compound & space group & system & theory & result \\
\hline
InGa3Se5 & C2 & - & r2SCAN+rVV10 & heat of formation -0.62 eV/atom \\
lenaite (silver iron sulfide) & - & - & r2SCAN meta-GGA & heat of formation -0.44 eV/atom \\
Y$_{4}$ScN$_{4}$F$_{2}$ & No. 164 & - & r2SCAN+rVV10 & V/N 13.7 Å³/atom \\
gallium titanium vanadium nitride (GaTiV$_{2}$N$_{2}$) & No. 194 & compare: mixture & DFT (PBEsol) & DFT energy gap at the PBEsol level 0.00 eV \\
CuAl$_{2}$SnSiAs$_{5}$ & No. 8 & - & HSE06 hybrid DFT & calculated bandgap 0.00 eV \\
La$_{3}$GeSe$_{2}$ & No. 71 & - & r2SCAN meta-GGA & calculated bandgap 0.00 eV \\
ScSb$_{5}$O$_{14}$ & No. 4 & (100) facet, on: cation & r2SCAN meta-GGA & H$_{2}$O adsorption energy (ΔE$_{ads}$) at a cationic metal or metalloid center -1.07 eV; NH$_{3}$ adsorption energy (ΔE$_{ads}$) at a cationic metal or metalloid center -1.43 eV; adsorption energy difference (H$_{2}$O minus NH$_{3}$) at a metal or metalloid cation site 0.36 eV \\
Fe-Tc-Tl compound Fe$_{2}$TcTl & No. 139 & - & r2SCAN meta-GGA & heat of formation 0.21 eV/atom \\